Calculated properties

Q: What does PET-MAD-S 1.6 (machine-learned potential) give for Cu$_{3}$S$_{4}$Zr (I$\bar{4}$2m, #121)?
A: The G$_{VRH}$ is 13.78 GPa, the Young's modulus (Voigt–Reuss–Hill average) is 39.15 GPa, the C$_{11}$ is 95.86 GPa, the C$_{12}$ is 78.05 GPa, the C$_{13}$ is 74.83 GPa and the C$_{33}$ is 91.75 GPa.

Q: What does PBEsol give for C$_{2}$Ta$_{2}$Ti (Immm, #71) (remark: without LO-TO splitting)?
A: The highest phonon wavenumber at q = 0 (without LO–TO splitting) is 673 cm-1.

Q: What does PET-MAD-S 1.6 (machine-learned potential) give for Pb2CdSn2S5 (R-3m)?
A: The G$_{VRH}$ is 18.50 GPa, the Young's modulus (Voigt–Reuss–Hill average) is 50.27 GPa, the C$_{11}$ is 78.62 GPa, the C$_{12}$ is 51.57 GPa, the C$_{13}$ is 46.35 GPa and the C$_{33}$ is 86.16 GPa.

Task: estimate the PBEsol result for Au$_{5}$Pt (Cmmm, #65) (biaxially strained by -2.4% in the (100) plane).
Answer: minimum optical phonon frequency ω$_{min}$ at the Γ point (imaginary modes negative) 73.60 cm-1

Task: estimate the PBEsol result for K$_{2}$NaO$_{8}$V (I$\bar{4}$2m, #121).
Answer: formation energy per atom -1.32 eV per atom

Task: estimate the r²SCAN+D3(BJ) result for BrINbS$_{2}$ (P$\bar{1}$, #2).
Answer: mass density 4.543 g/cm³, average nearest-neighbor distance 2.439 Å, length of lattice vector a 6.613 Å, b lattice parameter 6.803 Å, c 7.668 Å and mean radius of the first coordination shell around the sulfur site 2.012 Å

Q: What does PBEsol give for Hf2NbAl (P4/mmm)?
A: The density of states within about 0.2 eV of the Fermi energy is 1.183 states/eV per atom, the average band velocity magnitude at E$_{F}$ is 2.743 10⁵ m/s, the G$_{VRH}$ is 49.26 GPa, the Young's modulus (Voigt–Reuss–Hill average) is 131.2 GPa, the C$_{11}$ is 172.2 GPa and the C$_{12}$ is 104.5 GPa.

Q: What does rVV10 give for ZrHfGeS6 (P3m1)?
A: The volume per atom is 22.0 Å³/atom.